First-principles data

formula & symmetry & system & experimental value & functional & computed band gap [eV] \\
\hline
In₈TeSSe₆ & Cm, No. 8 & (100) plane strained biaxially by +0.8% & - & r2SCAN & 0.69 \\
zinc-blende GaN & F-43m & +1.5% uniaxial strain along [001] & unstrained GaN (zincblende, F-43m): band gap = 3.27 eV (direct) & PBE & 1.48 \\
KLiTa$_{2}$O$_{6}$ (potassium lithium tantalum oxide) & R32, no. 155 & pressure: 1.5 GPa & - & PBE & 2.54 \\
InAl$_{3}$As$_{3}$Sb & Ima2, no. 46 & - & - & HSE06+D3(BJ) & 1.38 \\
WMo$_{3}$Se$_{8}$ (tungsten molybdenum selenide) & Imm2, no. 44 & - & - & PBE+D3(BJ) & 0.76 \\
ScIn$_{2}$YN$_{4}$ (scandium indium yttrium nitride) & P3m1, no. 156 & under biaxial strain of +3% in the (11-20) plane & - & PBE & 0.68 \\
WMoSe3Te & P3m1 & -3% uniaxial strain along [1-100] & - & rev-vdW-DF2 & 0.47 \\
LaLuO3 & P3m1 & -0.8% biaxial strain in the (0001) plane & unstrained LaLuO3 (perovskite, Pnma): optical gap = 5.6 eV & HSE06@PBE & 6.05 \\
HfTi$_{2}$O$_{6}$ (hafnium titanium oxide) & C222, no. 21 & pressure: 1 GPa & - & LDA & 3.68 \\
TaNbCN & R3m, no. 160 & +6.75% shear deformation between [1-100] and [0001] & - & LDA & 0.00 \\
VTi$_{3}$Si$_{4}$ (vanadium titanium silicide) & Pm, no. 6 & - & - & PBE & 0.00 \\
SrTiO$_{3}$ (strontium titanium oxide) & P4mm, no. 99 & - & SrTiO3 (perovskite): band gap = 3.2 eV (indirect, approximate) & HSEsol & 3.30 \\
InGa$_{2}$P$_{3}$ (indium gallium phosphide) & P3m1, no. 156 & under biaxial strain of -1.2% in the (11-20) plane & - & HSE06@PBE & 1.60 \\
Mg$_{2}$InAl$_{3}$O$_{8}$ (magnesium indium aluminum oxide) & Cm, no. 8 & - & - & HSE06@PBE & 4.70 \\
In$_{3}$GaTe$_{4}$ (indium gallium telluride) & Pm, no. 6 & - & - & HSE06@PBE & 0.78 \\
ScInGaN$_{3}$ (scandium indium gallium nitride) & Cm, no. 8 & under biaxial strain of +1.6% in the (100) plane, other dimensions fixed & - & LDA & 1.30 \\